{"formula": "HgZn2S2Se", "sg": "Imm2", "xc": "DFT (PBEsol)", "remark": "doubtful", "hole mass (harmonic mean over directions) [m_e]": 0.202}
{"formula": "monoclinic AlGaIn2O6", "sg": "Cm", "case": "+2% biaxial strain in the (001) plane", "xc": "DFT (LDA)", "remark": "doubtful", "hole mass (harmonic mean over directions) [m_e]": 1.764}
{"formula": "hexagonal SiO2 (silicon(IV) oxide)", "sg": "P6_222", "case": "+2% uniaxial strain along [0001], other dimensions held", "xc": "DFT (r2SCAN)", "remark": "doubtful", "hole mass (harmonic mean over directions) [m_e]": 2.803}
{"formula": "orthorhombic GeSc2Se2Te2", "sg": "Imm2", "xc": "DFT (PBE)", "remark": "doubtful", "hole mass (harmonic mean over directions) [m_e]": 0.285}
{"formula": "trigonal AlGa2InSe4", "sg": "P3m1", "case": "+2% biaxial strain in the (0001) plane", "xc": "PBE+D3(BJ)", "hole mass (harmonic mean over directions) [m_e]": 0.183, "energy relative to the unstrained cell [meV/atom]": 5.974, "mean in-plane stress, positive in tension [GPa]": 1.862}
{"formula": "Cd3HgZn2Se6", "sg": "Cm", "case": "on the lattice of Cd3HgZn2S6", "xc": "LAK", "hole mass (harmonic mean over directions) [m_e]": 0.324}
{"formula": "triclinic HfCa4N4", "sg": "P-1", "case": "+2% biaxial strain in the (100) plane, other dimensions held", "xc": "DFT (r2SCAN)", "hole mass (harmonic mean over directions) [m_e]": 2.226, "energy relative to the unstrained cell [meV/atom]": 8.656, "mean in-plane stress, positive in tension [GPa]": 4.189}
{"formula": "diamond (carbon)", "case": "-2% biaxial strain in the (001) plane", "xc": "LDA (VWN)", "hole mass (harmonic mean over directions) [m_e]": 0.337, "experiment": "C (diamond, Fd-3m): hole mass = 1.1 m_e (single crystal, 1e+16 carriers per cm³, 300 K, type IIb, p-type, optical)"}
{"formula": "thortveitite-type lutetium disilicate", "xc": "DFT (r2SCAN)", "hole mass (harmonic mean over directions) [m_e]": 2.701}
{"formula": "monoclinic Sn3Ge2SiN8", "sg": "Pm", "case": "+1.5% uniaxial strain along [100]", "xc": "DFT (PBE)", "remark": "doubtful", "hole mass (harmonic mean over directions) [m_e]": 1.678}
{"formula": "cubic SbF3 (Swarts reagent)", "sg": "Fm-3m", "xc": "DFT (PBE)", "remark": "doubtful", "hole mass (harmonic mean over directions) [m_e]": 0.792}
{"formula": "Mg2ZnO3", "sg": "P-3m1", "case": "+1% uniaxial strain along [0001]", "xc": "mBJ", "hole mass (harmonic mean over directions) [m_e]": 1.387}